[r²SCAN+rVV10] zirconium diboride (11-20)/tetragonal hafnium oxide (001) stack (remark: this method failed a lab check: work of separation): work of separation = 2.25 J/m²
[r²SCAN+rVV10] silver gallium telluride (101)/lead sulfide (111) stack: work of separation = 0.48 J/m², shortest distance across = 2.45 Å, interface dipole = 1.07 eV
[r²SCAN+rVV10] Fm-3m Cu(110) on Pnma GdScO3(100) (remark: this method failed a lab check: work of separation): work of separation = 1.41 J/m²
[r²SCAN+rVV10] Pm-3m PbTiO3(100) on Cmce Bi2TeO6(010): work of separation = 1.67 J/m², shortest distance across = 1.99 Å, interface dipole = -0.70 eV
[r²SCAN+rVV10] zirconium ditelluride (0001)/Nb4AlC3(0001) stack: work of separation = 1.71 J/m², shortest distance across = 2.77 Å, contact potential = 0.53 eV
[r²SCAN+rVV10] rhombohedral alumina(11-23)/CaGeN2(110) stack: work of separation = 1.91 J/m², shortest distance across = 1.79 Å, interface dipole = 0.16 eV
[r²SCAN+rVV10] cubic strontium zirconate (100)/praseodymium oxysulfide (0001) stack: work of separation = 1.28 J/m², shortest distance across = 2.07 Å, interface dipole = 0.31 eV
[r²SCAN+rVV10] titanium nitride (100)/zinc pyrovanadate (021) stack (remark: this method failed a lab check: work of separation): work of separation = 1.41 J/m²
[r²SCAN+rVV10] niobium(110)/antimony telluride (0001) stack (remark: this method failed a lab check: work of separation): work of separation = 2.40 J/m²
[r²SCAN+rVV10] pentamolybdenum trisilicide (100)/Pd2B(010) stack: work of separation = 3.63 J/m², shortest distance across = 2.17 Å, contact potential = -0.36 eV
[r²SCAN+rVV10] lutetium(10-11)/copper aluminum diselenide (101) stack (remark: this method failed a lab check: work of separation): work of separation = 2.33 J/m²
[r²SCAN+rVV10] dinickel germanide (001)/tantalum(V) nitride (001) stack (remark: this method failed a lab check: work of separation): work of separation = 2.82 J/m²